DFT results

r²SCAN+D3(BJ) gives orthorhombic I4BrF3 (#44) a formation energy per atom of -0.79 eV per atom.

r2SCAN meta-GGA gives RbHgBiBr6 (P312) a formation energy per atom of -1.12 eV per atom.

DFT (PBEsol) gives orthorhombic TiHfSi2 (#26) a formation energy per atom of -0.85 eV per atom.

optB86b-vdW gives tetragonal Be2SnSiP4 (#82) a formation energy per atom of -0.32 eV per atom.

DFT (PBEsol) predicts that rhombohedral HgIn4Sb4S (#160) has a formation energy per atom of -0.09 eV per atom.

PET-OMAD-S+D3(BJ) (machine-learned potential) gives hexagonal CuCN (copper(I) cyanide) (#183) (remark: doubtful: it relaxed to a cell whose proportions differ from the given one's by over 8%) a formation energy per atom of 0.49 eV per atom. As measured, CuCN (phase not stated) has a formation enthalpy of 96.2 kJ/mol, or 0.332 eV/atom (298 K).

HSE06 hybrid DFT gives cubic Cu3HgAl8 (#221) a formation energy per atom of -0.10 eV per atom.

r2SCAN meta-GGA gives hexagonal Ti3Hf (#194) a formation energy per atom of 0.02 eV per atom.

r2SCAN meta-GGA predicts that V2WSi6 (C222) has a formation energy per atom of -0.40 eV per atom.

PET-OMat-S (machine-learned potential) gives cubic LiNbIrTl (#216) a formation energy per atom of -0.17 eV per atom.

rSCAN predicts that tetragonal Zn2SiO4 (zinc silicate) (#121) (remark: doubtful: it includes the strain energy of another functional's geometry) has a formation energy per atom of -2.27 eV per atom. In experiments on Zn2SiO4 (R-3), the formation enthalpy is -1636.7 kJ/mol (298 K).

MACE-MPA-0 (machine-learned potential) predicts that hexagonal KTaO2 (#194) has a formation energy per atom of -2.03 eV per atom.

r²SCAN+SOC predicts that tetragonal TaGe (#109) (remark: doubtful: it includes the strain energy of another functional's geometry) has a formation energy per atom of -0.03 eV per atom.

WC predicts that rhombohedral Rb3LuCl6 (#148) has a formation energy per atom of -2.32 eV per atom.

r²SCAN+rVV10 gives monoclinic BaAg2SiSTe3 (#8) a formation energy per atom of -0.72 eV per atom.

DFT (PBEsol) gives monoclinic N2Te3O2 (#15) (remark: doubtful: it includes the strain energy of another functional's geometry) a formation energy per atom of 0.25 eV per atom.

DFT (PBEsol) predicts that cubic K2GeH6 (#225) has a formation energy per atom of -0.05 eV per atom.

r²SCAN+rVV10 predicts that Ca3Sb2S4Te2 (R-3m) has a formation energy per atom of -1.45 eV per atom.

HSE06 hybrid DFT gives tetragonal Ti4NiAl (#97) a formation energy per atom of -0.14 eV per atom.

DFT (PBEsol) predicts that orthorhombic CsAuPbTe2 (#67) has a formation energy per atom of -0.45 eV per atom.

rVV10 predicts that TaNb2S2Se4 (P3m1) has a formation energy per atom of -0.88 eV per atom.

r2SCAN meta-GGA gives trigonal HfNbPtS6 (#156) (remark: doubtful: it includes the strain energy of another functional's geometry) a formation energy per atom of -1.14 eV per atom.

MACE-MPA-0 (machine-learned potential) gives tetragonal Na2ZnSiSe4 (#121) a formation energy per atom of -0.80 eV per atom.

DFT-LDA predicts that trigonal NaCu3Se2 (#164) (remark: doubtful: it relaxed to a cell whose proportions differ from the given one's by over 8%) has a formation energy per atom of -0.13 eV per atom.